DFT results

An In atom (bonded to 5 O; 2.74 Å from the defect) at interstitial H (charge +1; as a hydroxyl; nearest metals Zn at 2.6 Å, In at 2.6 Å, In at 2.7 Å, Zn at 2.9 Å and Zn at 3.1 Å) in amorphous InGaZnO4 of low density (5.24 g/cm³) was studied in HSE06 on r2SCAN geometries (remark: such values missed their lab check, which had only other elements; a learned potential made the glass), where its quadrupole coupling C_Q of ¹¹⁵In equals 266 MHz.